The (11-20) surface plane of AlGaInAs3 (P3m1) (slab thickness = 8.2 Å) was studied in revPBE, where its calculated min. direct gap equals 1.230 eV.